Simulation summary

Formula & Symmetry & Case & Method & Remark & Result \\
\hline
Rh(211): cyclo[CH2CH2CH2CH2CH2CH2CHCH]* → cyclo[CH2CH2CH2CHCH2CH2CHCH]* + H* & - & - & optB88-vdW//rev-vdW-DF2 & the same calculation in rev-vdW-DF2 missed its lab check & ETS − EIS, with the adsorbed reactant as initial state 0.71 eV; ETS relative to the gas-phase reactant -1.39 eV \\
an isolated pair of neutral N and Hf atoms & - & lowest electronic state found, classical scattering by the repulsive part of the potential, Hf striking N at rest, by laboratory energy & scalar-relativistic r2SCAN & not checked against measurements & Sn(E = 1374 eV) 486 eV Å²; Sn(E = 4123 eV) 909 eV Å²; Sn(E = 13743 eV) 1560 eV Å²; Sn(E = 41229 eV) 2240 eV Å² \\
C_i at the asymmetric 64° GB (8 -9 1 12)/(3 2 -5 -18), hcp Ru & - & site 89 of 106, sorted from most to least stable with an ML potential, 0.8 solute atoms nm⁻² & r²SCAN & - & smallest distance between an carbon atom and any ruthenium atom 1.84 Å; net Bader charge of the C solute atom -0.68 e; Voronoi volume of the C solute 9.7 Å3 \\
cyclo[CCHCHCHCH] adsorbed on Si-terminated PtSi(011) (axes b < a < c) & - & - & optB88-vdW//rev-vdW-DF2 & the same calculation in rev-vdW-DF2 missed its lab check & energy of formation from CH4(g) and H2(g) 5.28 eV \\
low-k OSG Si-O scission by F⁻(aq) with NH4⁺(aq) (cluster model Si(OSiH3)2(CH3)-OSiH3) & - & 3 extra explicit H2O, [preassociated etchant] = 1 M, associative alternative to the lowest-energy path found & r2SCAN-D4/SMD//B3LYP-D4 & this method missed its lab check & ΔG‡(25 °C, largest rise from reactants or any earlier minimum) 82.9 kJ mol⁻¹ \\
the gas-phase dissociative ionization e⁻ + Mo(NH2)3 → Mo(NH2)2⁺ + NH2 + 2 e⁻ & - & - & r2SCAN-D4//ωB97X-D3(BJ) & not checked against measurements & thermodynamic threshold (T = 0 K) 10.24 eV \\
amorphous oxide with a metal composition of In:Ga:Zn = 1:1:4 & - & In atom (with a share of the trapped electrons; neighbours O at 2.17, 2.19, 2.20 and 2.42 Å; nearest metal Ga at 3.16 Å; 1.92 Å from the defect) at an O vacancy (charge 0; the missing O was bonded to 1 In, 1 Ga and 1 Zn; nearest metals In at 1.9 Å, Zn at 2.0 Å, Ga at 2.0 Å, Zn at 3.2 Å and Zn at 3.3 Å) & r²SCAN & such values missed their lab check, which had only other elements; a learned potential made the glass; it may ionize in a larger cell; the sign means little, as η is near 1 & nuclear quadrupole interaction constant C_Q(¹¹⁵In) -136 MHz; quadrupolar asymmetry 0.99 \\
single Ga atom on S-deficient freestanding monolayer 1T-PtS2, one S atom removed from the top surface & - & - & r2SCAN+rVV10 & this method missed its lab check; may not be converged; a lower state that displaces an atom of the sheet isn't counted & binding energy at the most stable site, relative to the free atom (positive = bound) 3.25 eV; energy relative to bulk Ga at its deepest site -0.21 eV; energy change from an adatom on the pristine sheet to the most stable site -1.44 eV \\
cubic AlNi & Pm-3m & freestanding 0.72-nm-thick (100)-oriented thin film, 5 atomic planes, both outermost planes Al, [011] transport at 300 K & r²SCAN & not checked against measurements; a slightly lower magnetic state may exist & ballistic electrical conductance per unit width with a rigid -0.2 eV shift of the Fermi level 9.12 G₀/nm; ballistic electrical conductance per unit width with a rigid -0.1 eV shift of the Fermi level 9.88 G₀/nm; ballistic electrical conductance per unit width with a rigid +0.1 eV shift of the Fermi level 12.2 G₀/nm; ballistic electrical conductance per unit width with a rigid +0.2 eV shift of the Fermi level 12.4 G₀/nm \\
PtHF5···AlH2F product complex formed by gas-phase ligand exchange between PtF6 and AlH3 & - & S = 1 & ωB97X-D3(BJ) & - & S − S(separated reactants) at 298 K and 1 bar -112.7 J/(mol K); F···Al separation in the shorter of the additional bonds joining the reactants 1.75 Å; F–Al Mayer bond order (shorter extra bond linking the reactants) 0.79; fluorine–aluminum interatomic distance (longer additional reactant–reactant bond) 1.92 Å; F-Al Mayer bond index for the longer of the additional bonds between the reactant fragments 0.49; sum of Hirshfeld charges on the atoms of the first reactant -0.48 e \\
amorphous oxide with a metal composition of In:Ga:Zn = 5:1:6 & - & Zn atom (bonded to 5 O at 1.95 to 2.30 Å), melt-quench model no. 2, without defects & HSE06 on r2SCAN geometries & such values missed their lab check; a learned potential made the glass & ⁶⁷Zn quadrupole coupling C_Q (eQV_zz/h) -15.1 MHz \\
Ga- and Nb-codoped o-Hf0.5Zr0.5O2 (Pca2₁), Ga at 12.5% and Nb at 12.5% of the cation sublattice & - & at zero stress, single quasirandom Hf12Zr12Ga4Nb4O64 supercell without domain walls, tensor axes: 1 long axis, 3 along P (P = 0 in fluorite) & r2SCAN+rVV10 & not checked against measurements; functionals disagree widely & substrate-clamped piezoelectric response d33,f along c -5.71 pm/V \\